| Crystal | Symmetry | Method | Remark | net magnetization [μB/atom] |
|---|---|---|---|---|
| cubic F6HoKRb2 | - | r2SCAN meta-GGA | 4f moments left out | 0.00 |
| GdHg3Tl2 | #182 | r2SCAN meta-GGA | - | 0.00 |